Calculated properties

At the PBEsol on r2SCAN geometries level, vacancy-mediated migration of indium in zirconium disilicide (Cmcm) (substitutional on the Si site, bound to V_Si, lattice parameters c < a < b) (remark: the same calculation in r2SCAN missed its lab check) shows an extrinsic diffusion activation energy (fixed vacancy concentration) of 1.07 eV.